{"formula": "NaICl2", "sg": "R-3m", "case": "Te substitutional on I, site fraction 1/7", "xc": "PBEsol", "net spin magnetic moment per cell [Bohr magnetons]": 1, "max. atomic spin moment ms [Bohr magnetons]": 0.343}
{"formula": "ordered AlP0.5Sb0.5", "sg": "R3m", "case": "neutral Al on the Sb site (site 1 of 2), calculated in a cell of 72 atoms", "xc": "AM05", "remark": "doubtful: the moment doesn't fit the electron count, so bands are partly filled on this k-mesh", "net spin magnetic moment per cell [Bohr magnetons]": 0.504, "max. atomic spin moment ms [Bohr magnetons]": 0.034}